DFT results

| compound | system | method | remark | forward activation barrier from the adsorbed reactant [eV] |
|---|---|---|---|---|
| the reaction Ru(CO)* → Ru* + CO* on Ru(10-15) | - | RPBE//rev-vdW-DF2 | an earlier saddle may be higher; the top lies below the separated reactants or products | 0.26 |
| the reaction MoH2Cp2* → MoH2(Cp)* + (Cp)* on Mo(110) precovered with 11.4 H per nm² | 1.75 nm² cell | optB88-vdW//rev-vdW-DF2 | the same calculation in rev-vdW-DF2 missed its lab check on clean surfaces' barriers; an adsorbed state may be short-lived | 0.01 |